Simulation summary

compound  space group  case  functional  remark  result
HfB2  P6/mmm  Rh migration by the interstitial mechanism  RPBE on r2SCAN geometries  not checked against measurements; may not be converged with the cell's size  solution energy at the highest saddle (against bulk Rh) 10.86 eV
NTa  P-62m  interstitial magnesium (Mg_i) diffusion  r²SCAN  not checked against measurements; may not be converged with the cell's size  solution energy at the highest saddle (against bulk Mg) 10.67 eV
Ti  P6_3/mmc  interstitial zinc (Zn_i) diffusion  RPBE on r2SCAN geometries  not checked against measurements  solution energy at the highest saddle (against bulk Zn) 2.52 eV; energy of the true interstitial above the lowest form, where it takes a host atom's site 0.30 eV